Computed values

According to optB88-vdW, a two-dimensional crystal of ordered W$_{0.5}$Mo$_{0.5}$S$_{1.5}$Se$_{0.5}$ (space group #26) (3 monolayers) (remark: doubtful) has an electron affinity of 5.09 eV. According to rev-vdW-DF2, a two-dimensional crystal of 16H polytype of CdI$_2$ (space group #186) (3 monolayers) has an electron affinity of 4.20 eV.